Simulation summary

CH₃CH₂CH₂CH₃(ads) → CH₃CH₂CH₂CH₂(ads) + H(ads) on Al-terminated γ-TiAl(110) / r2SCAN+rVV10//rev-vdW-DF2 (remark: the same calculation in rev-vdW-DF2 missed its lab check; the slab's lower magnetic state isn't used) / forward activation barrier from the adsorbed reactant: 1.56 eV / apparent activation barrier, referenced to the gas-phase reactant: 1.23 eV
IGZO (P2/m, #10), manganese replacing gallium, Ga and Zn ordered in rows, charge +2, spin 1, about Cs symmetry, nucleus: In with 6 O at 2.15 to 2.34 Å, 3.61 Å from the atom with the most spin / r2SCAN on HSE06 geometries (remark: the isotropic part lacks core polarization) / isotropic part of the ¹¹⁵In hyperfine interaction: 7.28 MHz / axial hyperfine parameter b for indium-115 (with A∥ = a + 2b): 1.52 MHz
t-hafnium oxide, indium replacing hafnium / DD-RSH-CAM (remark: this method missed its lab check) / trap level E_t − E_v (3-/-): 6.08 eV / trap depth E_c − E_t (3-/-): 1.23 eV
gaseous In(iPr)3⁻, doublet, anion of: triisopropylindium / ωB97X-D3(BJ) / zero-point energy: 7.522 eV
one additional K atom in an amorphous SiO₂ network carrying one OH group per six Si atoms, +1 charge state, average over supercells / r2SCAN+rVV10 on r2SCAN geometries (remark: not checked against measurements; the glass is a bond-switching model) / migration barrier over 10 Å from the lowest-energy site: 0.84 eV
(0001)-oriented wurtzite-type GaN between Zr(0001) electrodes at zero bias, 8 cation planes thick, hcp Zr strained to fit the film, single domain, at the interface that the polarization points toward / r2SCAN+rVV10 (remark: not checked against measurements; an electrode reconstructed; an interface reacted; the film reconstructed here) / number of contacts from film N to electrode Zr, normalized by interface area: 68.5 per nm² / length of the shortest contact between nitrogen in the film and zirconium in the electrode: 2.23 Å / average contact length d_avg from nitrogen in the film to zirconium in the electrode: 2.24 Å / number of contacts from film Ga to electrode Zr, normalized by interface area: 34.2 per nm² / length of the shortest contact between gallium in the film and zirconium in the electrode: 2.92 Å / average contact length d_avg from gallium in the film to zirconium in the electrode: 2.94 Å
divanadium nitride (P3̄1m, #162), aluminum replacing nitrogen, energetically preferred inequivalent site, rich-limit μ set by the bulk elements or by vacancies forming spontaneously, secondary compounds excluded / r²SCAN (remark: not checked against measurements) / heat of solution of bulk aluminum at the V-rich limit: 3.95 eV / heat of solution of bulk aluminum at the N-rich limit: 7.23 eV
gas-phase dissociative ionization e⁻ + Nb(NtBu)H2 → Nb(NtBu)H⁺ + H + 2 e⁻ / r2SCAN-D4//ωB97X-D3(BJ) (remark: not checked against measurements) / 0 K thermochemical limit for the reaction: 9.54 eV
CpH(ads) on Mo(111) / RPBE//rev-vdW-DF2 (remark: the same calculation in rev-vdW-DF2 missed its lab check) / ΔE_ads (negative for stable adsorption): -1.00 eV / formation energy ΔE_f with respect to gaseous CH₄ and H₂: 5.50 eV
a 6-atom Ni cluster on α-cristobalite SiO2(101) with 4.9 F per nm², lowest form found, unreacted with the surface / HSE06+D3(BJ)//r2SCAN+rVV10 (remark: the same calculation in r2SCAN+rVV10 missed its lab check; an atom lies within the surface; includes the cost of raising sunken adatoms to the surface; rests on an intact structure that is metastable against reacting with the surface; the program warned about an electronic state) / E_b/n relative to isolated adatoms (positive = attractive): 1.74 eV
rutile-type TiO₂ with 2 substitutional La on the Ti sublattice and 1 vacancy on the O sublattice per 8-formula-unit cell, lowest-energy arrangement considered, (101) film with in-plane lattice parameters fixed to those of SnO₂, SG P1, axes as in ideal rutile / r2SCAN+rVV10 (remark: this method missed its lab check; the rutile cell is probably only metastable; the rutile cell is partly reconstructed; for one orientation of the dopants; r2SCAN+rVV10 missed a lab check of how strain shifts anatase's soft mode; undoped rutile TiO2 comes out much too soft) / a-axis soft-mode frequency: 167 1/cm / soft-mode wavenumber along b: 103 1/cm / ω_soft (E ∥ c): 206 1/cm / soft-mode fraction of the ionic dielectric tensor component ε_ion,aa: 0.15 / fraction of the b-axis ionic permittivity due to the soft mode: 0.13 / relative weight of the soft mode in the phonon part of the permittivity (E ∥ c): 0.13
β-gallium oxide, oxygen vacancy, on O bonded to 3 Ga at 1.87 Å on average, magnetization 1 μB per cell at charge +1 and 0 μB per cell at charge 0, not the lowest-energy form at charge +1 / DD-r2SCAN (remark: one charge is never the lowest (negative U); such values missed their lab check) / spectral width of the emission at T = 0 K (e⁻ capture, initial q = +1): 0.55 eV
borophosphosilicate glass with three B and two P to 14 Si (modelled as Si28B6P4O75), reaction Si-O + H2 → Si-H + H-O of one molecule with one Si-O bond, at one 1.6 Å bond picked for a low transition state, with the attacked Si bonded to 4 O, and the leaving O to 2 Si at an angle of 149° to the bond / transition-state theory on r2SCAN+rVV10 (remark: not checked against measurements; the glass is a bond-switching model; other bonds change too; may be several orders of magnitude too high; a higher saddle may lie on the way; no tunnelling or back reaction) / decadic logarithm of the rate coefficient in s⁻¹ for a molecule in the site neighbouring the bond at 25 °C: -14.4 / reaction rate per bond at 25 °C in equilibrium with a gas reservoir at 1 bar (log10 of the value in s⁻¹): -23.4
alpha-TeO2 (P41212), S on O's site / DD-RSH-CAM (remark: the host's gap may be too wide) / trap level E_t − E_v (0/4+): 1.71 eV / trap depth E_c − E_t (0/4+): 3.22 eV / trap level E_t − E_v (2-/0): 3.66 eV / trap depth E_c − E_t (2-/0): 1.27 eV
wurtzite aluminum nitride (P6₃mc, #186), iron replacing aluminum, q = -1, S = 4/2, n_def = 1×10²⁰ cm⁻³, without phonon–carrier scattering, orientational average / r2SCAN + T-matrix and Boltzmann transport (remark: this method missed its lab check on dopants that give free carriers; the defect's scattering is probably a little low; leaves out scattering by the defect's spin or reorientation) / LTC at 300 K with the defect modelled solely by changes in interatomic force constants: 196 W/(m K)
gaseous ZrF, name: zirconium monofluoride / ωB97X-D3(BJ) (remark: a ground state's spin is unsure) / Zr–F interatomic distance: 1.863 Å